According to LAK ΔSCF on r²SCAN geometries, an O atom (of a hydroxyl; neighbours Ga at 1.84 Å (which has 5 O), Zn at 2.00 Å (5 O); H at 0.995 Å; 1.0 Å from the defect) at interstitial H (charge -1; as a hydroxyl; nearest metals Zn at 2.3 Å, Ga at 2.5 Å, Zn at 2.8 Å, Ga at 2.9 Å and Ga at 3.2 Å) in amorphous InGaZnO4 (remark: a learned potential made the glass; it may ionize in a larger cell; metals trap two of the electrons, and in HSE06 such forms are almost never as stable as charge +1; includes a lasting rearrangement of the glass; without the cell's charged background, about 0.2 eV higher per unit of positive charge) has an O 1s core-level shift (CLS) from the mean O binding energy in the pristine film of 1.33 eV.